First-principles data

formula	space group	system	method	ionisation energy [eV]
rubidium ruthenate(VI) (Rb2RuO4)	Pnma	(001) surface plane, top layer Rb, then 2 O, from the bulk band edges	r2SCAN	3.50